First-principles data

Q: What does DFT-PBE give for NbTaSrLi2O7 (I4mm, tetragonal) (uniaxial strain ∥ [001]: -3%)?
A: The calculated E_g is 1.59 eV.